Calculated properties

Q: What does r2SCAN give for a regular Si-Si bond with added H near the interface of nitrided SiO2 on Si(001) (1.2 Å into the Si from interface 1) (remark: one site in one model; a metastable level in HSE06; the defect moves or rebonds away from this site; the same calculation in HSE06 missed its lab check)?
A: The defect level (+1/0) above EV of silicon is 0.58 eV and the defect level (0/-1) above EV of silicon is 0.58 eV.